First-principles data

1. bare TiN(100) slab, tricarbonyl(1,3-cyclohexadiene)ruthenium adsorbed on a full inhibitor layer of pyridine (bound by pyridine → C5H4N* + ½ H2; 4.5 per nm²), less one molecule per cell,, surface cell area 1.78 nm²: r2SCAN+rVV10 shortest distance from the molecule's O to the surface's Ti 2.60 Å, height of the precursor's Ru above the undisturbed layer's top heavy atom 0.9 Å, net Bader charge of the adsorbed molecule -0.06 e